Computed values

the transition state for diffusion of O into the Al/Ni-terminated NiAl(110) surface, the most weakly bound atom of an adsorbed layer of 5.7 O atoms/nm² (4 per cell), with the others left on the surface, between its most stable site on the surface and that up to 2.15 Å deep by rev-vdW-DF2 (remark: the saddle leads to a state with another adatom moved) => largest atomic displacement in the host lattice caused by all the cell's oxygen atoms together 0.63 angstrom, host deformation energy E_def (per cell, all O atoms combined) 1.82 eV
transition state for H diffusion into the stepped Rh(211) surface, weakest-bound atom of a 9.9 atoms/nm² H adlayer (7 per supercell), between its preferred adsorption site and its preferred subsurface site in the top 2.15 Å, others still adsorbed by rev-vdW-DF2 (remark: the saddle leads to a state with another adatom moved) => largest atomic displacement in the host lattice caused by all the cell's hydrogen atoms together 0.20 angstrom, host deformation energy E_def (per cell, all H atoms combined) 0.37 eV
TS geometry for migration of atomic sulfur into the Ti5Si3(0001) surface terminated by both Si and Ti, 2.1 × 10¹⁴ S atoms/cm², between the preferred adsorption site and the preferred site up to 2.15 Å below the surface by rev-vdW-DF2 => maximum host-atom displacement 0.59 angstrom, host strain energy E_strain 1.63 eV
subsurface O interstitial in Ru(10-10), 10 O* per cell, areal density 14.4 nm⁻², weakest-binding one moved to its minimum-energy site 2.15–4.3 Å under the surface, other O* staying adsorbed by rev-vdW-DF2 => largest atomic displacement in the host lattice caused by all the cell's oxygen atoms together 0.41 angstrom, host deformation energy E_def (per cell, all O atoms combined) 3.34 eV
transition state for boron diffusion into ferromagnetic nickel(100), 1.8 × 10¹⁴ B atoms/cm², between the preferred adsorption site and the preferred site up to 2.15 Å below the surface by rev-vdW-DF2 => maximum host-atom displacement 1.03 angstrom, host strain energy E_strain 1.17 eV
atomic F adsorbate on the Cu(100) slab, 3 F* per cell, areal density 5.1 nm⁻², weakest-binding F at its minimum-energy site, other F* staying adsorbed by rev-vdW-DF2 => largest atomic displacement in the host lattice caused by all the cell's fluorine atoms together 0.12 angstrom, host deformation energy E_def (per cell, all F atoms combined) 0.14 eV
transition state for S penetration into the Si-terminated CoSi2(111) surface, 2.0 S/nm², most stable subsurface site at depth ≤ 2.58 Å ↔ most stable site at depth 2.58–5.16 Å by rev-vdW-DF2 (remark: the saddle leads to a state with a displaced host atom) => maximum host-atom displacement 0.98 angstrom, host strain energy E_strain 3.72 eV
H absorbed interstitially below the ferromagnetic Co(0001) surface, H coverage 14.7 atoms/nm² (7 per cell), most weakly bound atom at its most stable subsurface site within 2.15 Å of the surface, the rest staying adsorbed by rev-vdW-DF2 => largest atomic displacement in the host lattice caused by all the cell's hydrogen atoms together 0.09 angstrom, host deformation energy E_def (per cell, all H atoms combined) 0.16 eV
saddle-point geometry for B migrating into the Si-terminated tetragonal WSi2(112) surface, 1.2 × 10¹⁴ B atoms/cm², between the preferred adsorption site and the preferred site up to 2.15 Å below the surface by rev-vdW-DF2 => maximum host-atom displacement 1.42 angstrom, host strain energy E_strain 1.43 eV
the transition state for diffusion of N into the Al-terminated Al3Ti(110) surface, the most weakly bound atom of an adsorbed layer of 5.7 N atoms/nm² (4 per cell), with the others left on the surface, between its most stable site up to 2.15 Å deep and that 2.15 to 5 Å deep by rev-vdW-DF2 => largest atomic displacement in the host lattice caused by all the cell's nitrogen atoms together 0.86 angstrom, host deformation energy E_def (per cell, all N atoms combined) 2.46 eV
P incorporated interstitially just under the mixed Al–Ru termination of RuAl(110), most stable subsurface site at depths of 2.15 to 4.3 Å, 1.3 P per nm² by rev-vdW-DF2 (remark: a host atom moved far off its site; metastable, as a structure with a displaced host atom lies lower) => maximum host-atom displacement 1.31 angstrom, host strain energy E_strain 3.27 eV
atomic F on the N-terminated ε-TaN(10-11) surface, 1.2 F/nm², most stable site by rev-vdW-DF2 => maximum host-atom displacement 0.15 angstrom, host strain energy E_strain 0.26 eV
transition state for S penetration into the Si-terminated ZrSi2(021) surface, axes c < a < b, 1.6 S atoms/nm², between its most stable site up to 2.58 Å deep and that 2.58 to 5.16 Å deep by rev-vdW-DF2 (remark: the saddle leads to a state with a displaced host atom) => maximum host-atom displacement 0.51 angstrom, host strain energy E_strain 1.84 eV
transition state for N penetration into the Si-terminated NbSi2(10-12) surface, 1.0 × 10¹⁴ N atoms/cm², between the preferred adsorption site and the preferred site up to 2.15 Å below the surface by rev-vdW-DF2 => maximum host-atom displacement 0.94 angstrom, host strain energy E_strain 0.98 eV
subsurface interstitial P under the Si-terminated C49-TiSi2(021) surface, axes a < c < b, 1.2 P atoms/nm², most stable site 2.37 to 4.73 Å deep by rev-vdW-DF2 (remark: the real surface would probably be partly covered by its own adatoms; metastable, as a structure with a displaced host atom lies over 1 eV lower) => maximum host-atom displacement 0.68 angstrom, host strain energy E_strain 3.28 eV
subsurface P interstitial in W(100), most stable subsurface site at depths of 2.15 to 4.3 Å, 1.2 P per nm² by rev-vdW-DF2 (remark: metastable, as a structure with a displaced host atom lies over 1 eV lower) => maximum host-atom displacement 0.90 angstrom, host strain energy E_strain 4.54 eV
the transition state for diffusion of H into the Si/Ti-terminated TiSi(210) surface, axes b < c < a, 1.0 H atoms/nm², between its most stable site on the surface and that up to 2.15 Å deep by rev-vdW-DF2 => maximum host-atom displacement 0.20 angstrom, host strain energy E_strain 0.16 eV